Calculated properties

O-substituted N dangling bond (two Si and one Ga back-bond) near the interface of Si$_{3}$N$_{4}$ grown on the polar faces of Al$_{0.25}$Ga$_{0.75}$N, 1.4 Å into the amorphous Si3N4 from interface 1, the metal face, (0001), of Al0.25Ga0.75N against Si3N4 | DFT-HSE06 (remark: one site in one model; the defect moves or rebonds away from this site; this method missed its lab check) | 14N isotropic hyperfine interaction at the main spin-bearing atom, charge state +1: 30.7 MHz
missing Al atom near the interface of an Al$_{2}$O$_{3}$ film on Al$_{0.25}$Ga$_{0.75}$N(0001), 6.0 Å into the Al0.25Ga0.75N from interface 1, the Ga face, (0001), of Al0.25Ga0.75N against Al2O3, at a site bonded to 4 N | DFT-HSE06 (remark: one site in one model; the defect moves or rebonds away from this site; this method missed its lab check) | 14N isotropic hyperfine interaction at the main spin-bearing atom, charge state +4: 31.0 MHz